Calculated properties

1. anatase TiO2 with 4 interstitial H and 1 Ti vacancy in 8 formula units, most stable of the configurations tested, unstressed, P1 space group, axes in the ideal anatase setting with a ≤ b: DFT-PBEsol (remark: not checked against measurements; includes local shifts around the defects) mean polar displacement of Ti along a 0.005 Å, mean polar displacement of Ti along b 0.022 Å, mean polar displacement of Ti along c 0.022 Å, ionic polarization from formal charges 4.4 μC/cm²
2. rutile TiO2 with 2 Y for Ti and 1 O vacancy in 8 formula units, lowest arrangement found, (110) film clamped to the lattice of RuO2, space group Cm, the ideal rutile cell's axes a ≤ b: DFT (LDA) (remark: not checked against measurements; the rutile cell is partly reconstructed; for one orientation of the dopants; undoped rutile TiO2 comes out much too soft; includes local shifts around the defects) mean polar displacement of Ti along a 0.092 Å, mean polar displacement of Ti along b 0.023 Å, mean polar displacement of Ti along c 0.000 Å
3. Dy-substituted rutile TiO2 with interstitial hydrogen (8-f.u. supercell, 1 Dy_Ti, 1 H_i), lowest-energy configuration found, relaxed to zero stress, space group P1, parent rutile axes with a ≤ b: DFT (LDA) (remark: not checked against measurements; undoped rutile TiO2 comes out much too soft; includes local shifts around the defects) mean polar displacement of Ti along a 0.068 Å, mean polar displacement of Ti along b 0.043 Å, mean polar displacement of Ti along c 0.010 Å, ionic polarization from formal charges 14.8 μC/cm²
4. anatase TiO2:Nd,H (1 Nd replacing Ti, 1 interstitial H, 8-formula-unit cell), most stable of the configurations tested, unstressed, P1 space group, axes in the ideal anatase setting with a ≤ b: DFT-PBEsol (remark: not checked against measurements; includes local shifts around the defects) mean polar displacement of Ti along a 0.028 Å, mean polar displacement of Ti along b 0.039 Å, mean polar displacement of Ti along c 0.051 Å
5. perovskite SrTiO3 with 1 Y for Sr and 1 Al for Ti in 8 formula units, one quasi-random cell, stress-free, space group P1, pseudocubic axes a ≤ b ≤ c: DFT-PBEsol (remark: not checked against measurements; omits the quantum motion that keeps real SrTiO3 non-polar; includes local shifts around the defects) mean polar displacement of Ti along a 0.021 Å, mean polar displacement of Ti along b 0.037 Å, mean polar displacement of Ti along c 0.055 Å
6. (Al, Sb) co-doped rutile TiO2 with 1 Al and 1 Sb on Ti sites in 16 formula units, lowest arrangement found, stress-free, space group Fmm2, the ideal rutile cell's axes a ≤ b: r2SCAN+rVV10 (remark: not checked against measurements; undoped rutile TiO2 comes out much too soft; includes local shifts around the defects) mean polar displacement of Ti along a 0.000 Å, mean polar displacement of Ti along b 0.000 Å, mean polar displacement of Ti along c 0.009 Å
7. rutile TiO2 with 2 Sc for Ti and 1 O vacancy in 8 formula units, lowest arrangement found, (101) film clamped to the lattice of IrO2, space group P1, the ideal rutile cell's axes: r2SCAN+rVV10 (remark: not checked against measurements; undoped rutile TiO2 comes out much too soft; includes local shifts around the defects) mean polar displacement of Ti along a 0.049 Å, mean polar displacement of Ti along b 0.047 Å, mean polar displacement of Ti along c 0.001 Å, ionic polarization from formal charges 7.0 μC/cm²
8. rutile TiO2 with 1 Ge for Ti in 8 formula units, (110) film clamped to the lattice of RuO2, space group Cm, the ideal rutile cell's axes a ≤ b: DFT-PBEsol (remark: not checked against measurements; for one orientation of the dopants; undoped rutile TiO2 comes out much too soft; includes local shifts around the defects) mean polar displacement of Ti along a 0.008 Å, mean polar displacement of Ti along b 0.008 Å, mean polar displacement of Ti along c 0.050 Å
9. anatase cell of 8 TiO2 units with 2 Ga and 2 Sb occupying Ti positions, most stable of the configurations tested, unstressed, P2 space group, axes in the ideal anatase setting with a ≤ b: DFT (LDA) (remark: not checked against measurements; includes local shifts around the defects) mean polar displacement of Ti along a 0.030 Å, mean polar displacement of Ti along b 0.030 Å, mean polar displacement of Ti along c 0.000 Å, ionic polarization from formal charges 1.8 μC/cm²